Simulation summary

AgAlSiO4 (space group I-4), Ga substituting for Si, 1 in 5 | r²SCAN | net magnetic moment of the simulation cell (spin only) 1 Bohr magnetons | largest single-site spin moment (m<sub>max</sub>) 0.118 Bohr magnetons
Ag<sub>2</sub>Cl<sub>6</sub>PbSn (space group R3, No. 146), neutral Cl vacancy (V<sub>Cl</sub>) (site 1 of 2), simulation box of 30 atoms | TASK | net magnetic moment of the simulation cell (spin only) 1.004 Bohr magnetons | largest single-site spin moment (m<sub>max</sub>) 0.134 Bohr magnetons
O<sub>4</sub>ScY (space group Cm, No. 8), Dy atom occupying an Y lattice site (Dy<sub>Y</sub>), substitution level 1/4 | r²SCAN | net magnetic moment of the simulation cell (spin only) 5 Bohr magnetons | largest single-site spin moment (m<sub>max</sub>) 4.849 Bohr magnetons
beta-gallium monosulfide (space group P6<sub>3</sub>/mmc, No. 194), Ta atom occupying a Ga lattice site (Ta<sub>Ga</sub>), substitution level 1/16 | DFT-LDA | net magnetic moment of the simulation cell (spin only) 0.000 Bohr magnetons | largest single-site spin moment (m<sub>max</sub>) 0.000 Bohr magnetons
Ag<sub>2</sub>KO<sub>4</sub>V (space group I-42m, No. 121), neutral vanadium-on-Ag antisite defect, simulation box of 32 atoms | OFR2 (remark: doubtful: the moment doesn't fit the electron count, so bands are partly filled on this k-mesh) | net magnetic moment of the simulation cell (spin only) 3.775 Bohr magnetons | largest single-site spin moment (m<sub>max</sub>) 1.825 Bohr magnetons
RhF<sub>3</sub> (rhodium(III) fluoride) (space group Fd-3m, No. 227), neutral F vacancy (V<sub>F</sub>), simulation box of 32 atoms | r²SCAN | net magnetic moment of the simulation cell (spin only) 1 Bohr magnetons | largest single-site spin moment (m<sub>max</sub>) 0.329 Bohr magnetons
FeO<sub>5</sub>PZn (space group P-1, No. 2), neutral Fe vacancy (V<sub>Fe</sub>) (site 2 of 2), simulation box of 32 atoms | r²SCAN | net magnetic moment of the simulation cell (spin only) 4 Bohr magnetons | largest single-site spin moment (m<sub>max</sub>) 3.280 Bohr magnetons
RbCuCl<sub>3</sub> (rubidium copper trichloride) (space group I4/mmm, No. 139), neutral Rb vacancy (V<sub>Rb</sub>), simulation box of 40 atoms | r²SCAN | net magnetic moment of the simulation cell (spin only) 1 Bohr magnetons
hexagonal digallium trisulfide, As atom occupying a S lattice site (As<sub>S</sub>) (site 1 of 3), substitution level 1/18 | r²SCAN+D4 | net magnetic moment of the simulation cell (spin only) 1 Bohr magnetons | largest single-site spin moment (m<sub>max</sub>) 0.349 Bohr magnetons
MnS<sub>2</sub>O<sub>6</sub>F<sub>2</sub> (manganese(II) fluorosulfate) (space group P-3, No. 147), neutral S vacancy (V<sub>S</sub>), simulation box of 33 atoms | r²SCAN (remark: doubtful) | net magnetic moment of the simulation cell (spin only) 9 Bohr magnetons
D03 Fe<sub>3</sub>Ga (space group Fm-3m, No. 225), Pb atom occupying a Ga lattice site (Pb<sub>Ga</sub>), substitution level 1/8 | r²SCAN+rVV10 (remark: doubtful) | net magnetic moment of the simulation cell (spin only) 60.93 Bohr magnetons
F<sub>2</sub>O<sub>6</sub>P<sub>2</sub>Ti (space group P-3, No. 147), Ge atom occupying a P lattice site (Ge<sub>P</sub>), substitution level 1/6 | r²SCAN+D3(BJ) (remark: doubtful: the moment doesn't fit the electron count, so bands are partly filled on this k-mesh) | net magnetic moment of the simulation cell (spin only) 0.778 Bohr magnetons | largest single-site spin moment (m<sub>max</sub>) 0.049 Bohr magnetons
scheelite-type yttrium vanadate, Cd atom occupying an Y lattice site (Cd<sub>Y</sub>), substitution level 1/4 | r²SCAN+D3(BJ)-ATM | net magnetic moment of the simulation cell (spin only) 1 Bohr magnetons | largest single-site spin moment (m<sub>max</sub>) 0.128 Bohr magnetons
Li<sub>2</sub>PbS<sub>2</sub>Se<sub>2</sub>Sn (space group C2, No. 5), Sb atom occupying a S lattice site (Sb<sub>S</sub>), substitution level 1/8 | r²SCAN | net magnetic moment of the simulation cell (spin only) 1 Bohr magnetons | largest single-site spin moment (m<sub>max</sub>) 0.382 Bohr magnetons
CoC<sub>4</sub>N<sub>2</sub>H<sub>4</sub>Cl<sub>2</sub>, P atom occupying a C lattice site (P<sub>C</sub>) in a sheet, substitution level 1/8 | HLE17 | net magnetic moment of the simulation cell (spin only) 3 Bohr magnetons | largest single-site spin moment (m<sub>max</sub>) 1.112 Bohr magnetons
RbSTl (space group C2/m, No. 12), neutral Tl vacancy (V<sub>Tl</sub>), simulation box of 36 atoms | r²SCAN+D3(BJ) | net magnetic moment of the simulation cell (spin only) 1 Bohr magnetons | largest single-site spin moment (m<sub>max</sub>) 0.107 Bohr magnetons